Q: What does HISS give for an N dangling bond (backed by two Si) near the interface of SiO2 on Si3N4 (model 2) (0.9 Å into the amorphous Si3N4 from interface 2) (remark: one site in one model; shallow levels aren't counted)?
A: The stable charge state at the VBM of amorphous Si₃N₄ is 0.00 e and the equilibrium charge state at EF = EC in a-Si₃N₄ is -1 e.